Crystal, System, Functional, Remark, Result
low-density non-crystalline InGaZnO4 (mass density 4.75 g/cm³), "In atom (bonded to 5 O at 2.04 to 2.22 Å), sample 5, generated by quenching, no defect introduced", LAK on r2SCAN geometries, "such values missed their lab check, which had only other elements; a learned potential made the glass", ¹¹⁵In nuclear quadrupole coupling constant (C_Q) 139 MHz
a-Si3N4 surface bearing 4.3 NH2 groups and 4.3 NH groups per nm², "Mo(CO)6 adsorbed on a full inhibitor layer of CF3COOH (bound by CF3COOH + NH2* → C2O2F3* + NH3; 3.4 per nm²), less one molecule per cell,, A = 1.16 nm² per cell", transition-state theory on ωB97M-V//r2SCAN+rVV10, not checked against measurements; one patch of a glass that a learned potential made; the slab has a lower form; with estimated vibrations, Arrhenius desorption activation energy of the intact molecule at 250 °C 0.61 eV; log10 of the first-order rate constant for molecular desorption in s⁻¹ at 150 °C 9.2; log10 of the first-order rate constant for molecular desorption in s⁻¹ at 250 °C 10.6; log10 of the first-order rate constant for molecular desorption in s⁻¹ at 350 °C 11.5
the gas-phase reaction MoOI4 → MoOI3 + I, -, PBE0-D3(BJ), -, Mo-I bond length to the leaving ligand in the reactant 2.753 angstrom; sum of Wiberg-Mayer bond orders to the leaving ligand 0.64; relaxed force constant of the bond that breaks 109 N/m; Bader fragment charge of the leaving ligand before dissociation -0.17 e; De (frozen fragment geometries) 154 kJ mol⁻¹
180° wall with an (100) wall plane in the polar o-phase (Pca2_1) of HfO2, "no reversal of the tetragonal pattern, no shift of the polar layers, a strained +3% and b strained 0% in the plane normal to the polar axis", PBEsol, not checked against measurements, "domain wall formation energy (DWE) 230.8 mJ/m²; wall-migration barrier for the entire wall advancing one step, each O staying in its own cation tetrahedron 127.0 mJ/m²; polarization change across the domain wall, O staying in its cation tetrahedron 95.0 μC/cm2"
pristine Cu(111), "trichloro(cyclopentadienyl)hafnium adsorbed on a full inhibitor layer of aniline (bound by aniline → C6H6N* + ½ H2; 5.4 per nm²), less one molecule per cell,, A = 1.48 nm² per cell", transition-state theory on rev-vdW-DF2//r2SCAN+rVV10, not checked against measurements; with estimated vibrations, log10 of the first-order rate constant for molecular desorption in s⁻¹ at 150 °C 12.9
rutile TiO2, "(101) film strained 25% of the way to the lattice of RhO2, space group P21/c, the ideal rutile cell's axes", LDA, the same calculation in PBEsol on the r2SCAN+rVV10 structure missed its lab check, electronic dielectric constant along a 7.49; ion-clamped dielectric constant along b 7.44; high-frequency dielectric constant along c 8.85
gas-phase reaction NbOI3 → NbOI2 + I, -, PBE0-D3(BJ), not checked against measurements, ΔH_diss(298 K) of the bond 293.5 kJ mol⁻¹; reaction entropy at 298 K and 1 bar 151 J/(mol K)
bare Ru(0001) surface, "C atom (bonded to 3 H and C) of intact adsorbed acetic acid, surface concentration Γ = 0.99 nm⁻²", RPBE ΔSCF on r2SCAN+rVV10 geometries, "not checked against measurements; the hole is probably overscreened in this small cell; a charge-transfer final state, so the main line may lie higher", "C 1s core-level shift (CLS) referenced to C with 3 H and one C as neighbors in the free AcOH molecule, with the surface's pre-adsorption work function added -0.72 eV"